- Rb$_2$CrU$_2$Se$_6$ [C2/m]: HSE06 hybrid DFT calculated minimum direct energy gap 0.56 eV
- Nb4ZnC2S [P-6m2]: r2SCAN meta-GGA Bader volume averaged over Nb sites 13.1 Å³, Bader volume averaged over Zn sites 19.5 Å³, Bader volume averaged over C sites 11.5 Å³, Bader volume averaged over S sites 17.9 Å³
- C$_2$H$_8$Cl$_2$MnN$_4$O$_2$ [Iba2]: r2SCAN+rVV10 calculated bandgap energy 3.56 eV
- PaUO$_4$ [I4$_1$/amd]: r2SCAN+U volume 13.7 Å³/atom
- CaAu$_2$InAl [P4/nmm]: r2SCAN meta-GGA ε$_2$^inter(0.5 eV) 110, ε$_2$^inter(0.75 eV) 57, ε$_2$^inter(1 eV) 32, ε$_2$^inter(1.25 eV) 23, ε$_2$^inter(1.5 eV) 19, ε$_2$^inter(2 eV) 17
- Ba$_2$Fe$_2$Ge$_2$N [C2/m]: r2SCAN meta-GGA formation energy from the elements -0.51 eV per atom
- KBe$_2$GaF$_8$ [C2/m]: HSE06 hybrid DFT calculated bandgap energy 8.62 eV
- K2Zr(PO4)2 [P-3]: r2SCAN + spin-orbit coupling SOC-induced valence-band spin splitting 0.00 meV, valence-band spin-splitting coefficient α 0.00 eV Å, conduction band spin-splitting energy 0.00 meV, SOC-induced spin-splitting parameter α (conduction band) 0.00 eV Å
- Ir4Si5 [P21/m]: r2SCAN meta-GGA (remark: metallic, and in good metals electrons carry most of the heat) Wiedemann–Franz electronic thermal conductivity at room temperature 24 W/m-K, ratio of bulk to shear moduli (K/G) 2.03, compressional wave velocity 5.58 km s⁻¹, transverse sound velocity 3.04 km s⁻¹, Debye velocity 3.39 km s⁻¹, characteristic Debye temperature Θ 414 K, amorphous limit of the lattice thermal conductivity 1.1 W/m-K
- Ir$_2$TiIn [P4/mmm]: r2SCAN meta-GGA bulk modulus 206 GPa
- Co$_3$Ni$_4$Rh [C2/m]: r2SCAN meta-GGA elastic constant C$_{11}$ 394 GPa, elastic constant C$_{12}$ 123 GPa, elastic constant C$_{13}$ 140 GPa, elastic constant C$_{22}$ 375 GPa, elastic constant C$_{23}$ 176 GPa, elastic constant C$_{33}$ 370 GPa
- Ba2SrReO6 [R-3]: HSE06 hybrid DFT calculated minimum direct energy gap 1.40 eV
- SrMnO(BO$_3$) [Pnma]: r2SCAN+U G-modulus 51.6 GPa, E 134 GPa, transverse contraction ratio 0.30, density 4.36 g/cm³, K 112 GPa, A^U 1.4
- Bi2O2BrCl [P4mm]: r2SCAN + spin-orbit coupling SOC-induced valence-band spin splitting 28 meV, conduction band spin-splitting energy 10 meV, SOC-induced spin-splitting parameter α (conduction band) 0.28 eV Å
- NpSbTe$_4$ [C2/m]: r2SCAN+rVV10 orbital-resolved DOS at E$_F$ for Np 6d (eV⁻¹ per Np atom) 0.23, orbital-resolved DOS at E$_F$ for Np 5f (eV⁻¹ per Np atom) 0.28, orbital-resolved DOS at E$_F$ for Sb 5s (eV⁻¹ per Sb atom) 0.28, orbital-resolved DOS at E$_F$ for Sb 5p (eV⁻¹ per Sb atom) 0.057, orbital-resolved DOS at E$_F$ for Te 5s (eV⁻¹ per Te atom) 0.004, orbital-resolved DOS at E$_F$ for Te 5p (eV⁻¹ per Te atom) 0.39
- W$_3$Al [Cmmm]: r2SCAN meta-GGA Bader volume averaged over W sites 17.8 Å³, Bader volume averaged over Al sites 8.8 Å³
- PdGeBi [C2/m]: r2SCAN meta-GGA spectral width of the indefinite-permittivity range 0.00 eV, avg. Im ε$_{inter}$ for λ from 800 to 2500 nm 44
- Co$_6$OF$_{11}$ [Cm]: r2SCAN+U mean atoms-in-molecules (AIM) charge on Co 1.59 e, mean atoms-in-molecules (AIM) charge on O -1.05 e, mean atoms-in-molecules (AIM) charge on F -0.77 e
- Ir$_2$Cu$_3$ [R$\bar{3}$m]: r2SCAN meta-GGA plasma frequency ω$_p$ 5.80 eV, rms electron group velocity at E$_F$ 4.87 ×10⁵ m/s, product of electrical resistivity ρ and carrier mean free path λ 9.04 ×10⁻¹⁶ Ω m², minimum plasma frequency 4.00 eV, highest plasma frequency ω$_p$ in any direction 6.51 eV, figure of merit ρλ along the optimal transport axis 7.25 ×10⁻¹⁶ Ω m²
- La3FeZn [C2/m]: r2SCAN meta-GGA bulk modulus 32 GPa
- Sc2O(TeO3)2 [C2/c]: r2SCAN + spin-orbit coupling SOC-induced valence-band spin splitting 0.00 meV, valence-band spin-splitting coefficient α 0.00 eV Å, conduction band spin-splitting energy 0.00 meV, SOC-induced spin-splitting parameter α (conduction band) 0.00 eV Å
- NpNi$_2$Si$_2$ [I4/mmm], Np-237 Moessbauer spectrometry: r2SCAN meta-GGA neptunium isomer shift referenced to NpAl$_2$ 7 mm/s
- RbPb$_2$LaCl$_8$ [Pmmm]: r2SCAN+rVV10 Bader volume averaged over Rb sites 24.8 Å³, Bader volume averaged over Pb sites 24.1 Å³, Bader volume averaged over La sites 20.7 Å³, Bader volume averaged over Cl sites 30.5 Å³
- HfZr9Al2 [P4/mmm]: r2SCAN meta-GGA electric field gradient V$_{zz}$ at Hf -9.24 ×10²¹ V/m², quadrupole asymmetry parameter for hafnium 0.00, modulus of the hafnium nuclear quadrupole coupling e²Qq/h 753 MHz, highest NQR transition frequency for Hf 161 MHz, electric field gradient V$_{zz}$ at Al 0.35 ×10²¹ V/m², quadrupole asymmetry parameter for aluminum 0.00